First-principles data

1. CoGe2 in C2/m: BLYP (remark: doubtful: it includes the strain energy of another functional's geometry) E − E(I4/mcm) -41.52 meV per atom